Simulation summary

According to GGA-PBEsol, a Pb atom occupying a Ga lattice site in InGaAs2 (space group #156) (site fraction 1/9) (remark: doubtful) has a net spin moment of the cell of 0.265 μB and a largest spin moment on one atom of 0.022 μB.